Calculated properties

r2SCAN+rVV10 gives AgCu2AsO4 (space group P1) a formation energy of -0.86 eV atom⁻¹. r2SCAN+rVV10 gives As5 La3 Mo1 (space group No. 100) a formation energy of -1.23 eV atom⁻¹. r2SCAN predicts that Fe3 La2 Sn5 (space group No. 3) has a formation energy of -0.38 eV atom⁻¹. r2SCAN gives Co1 Ge2 Mn1 Ni2 (space group No. 156) a formation energy of -0.22 eV atom⁻¹.